{"formula": "quartz (SiO₂)", "sg": "No. 154", "case": "(F(O)–Ge(Si)) defect complex, charge 0, spin 1/2, about C1 symmetry, nucleus: F with 1 Si at 1.58 Å, part of the defect, 2.93 Å from the atom with the most spin", "xc": "r2SCAN on HSE06 geometries", "remark": "in a test radical the isotropic part was over 25% off the all-electron value", "isotropic ¹⁹F hyperfine coupling constant [MHz]": 7.33, "anisotropic ¹⁹F hyperfine constant b (A∥ = a + 2b) [MHz]": 1.50}
{"formula": "InGaZnO₄", "sg": "No. 10", "case": "(F(O)–Li(Zn)) defect complex, Ga and Zn ordered in rows, charge +1, spin 1/2, on the O site with 3 In and 1 Zn at a mean 2.12 Å, about Cs symmetry, nucleus: F with 1 Li at 2.08 Å and 3 In at 2.28 to 2.32 Å, part of the defect, 2.83 Å from the atom with the most spin", "xc": "r2SCAN on HSE06 geometries", "remark": "in a test radical the isotropic part was over 25% off the all-electron value", "isotropic ¹⁹F hyperfine coupling constant [MHz]": -5.83, "anisotropic ¹⁹F hyperfine constant b (A∥ = a + 2b) [MHz]": 8.99}
{"formula": "monoclinic HfO₂", "case": "(Fᵢ–Hᵢ) defect complex, charge +1, spin 1/2, about C1 symmetry, nucleus: F with 2 O at 2.12 to 2.29 Å and 3 Hf at 2.22 to 2.48 Å, part of the defect, 2.12 Å from the atom with the most spin", "xc": "HSE", "remark": "in a test radical the isotropic part was over 25% off the all-electron value", "isotropic ¹⁹F hyperfine coupling constant [MHz]": 326, "anisotropic ¹⁹F hyperfine constant b (A∥ = a + 2b) [MHz]": 154}
{"formula": "diamond cubic Si", "sg": "Fd-3m", "case": "Pt on Si's site next to interstitial F, charge 0, spin 1/2, about Cs symmetry, nucleus: F with 2 Si at 1.72 to 1.85 Å, part of the defect, 3.04 Å from the atom with the most spin", "xc": "r2SCAN on HSE06 geometries", "remark": "sensitive to the k-mesh; rough, as it's sensitive to the k-mesh; in a test radical the isotropic part was over 25% off the all-electron value", "isotropic ¹⁹F hyperfine coupling constant [MHz]": -25.5, "anisotropic ¹⁹F hyperfine constant b (A∥ = a + 2b) [MHz]": 0.50}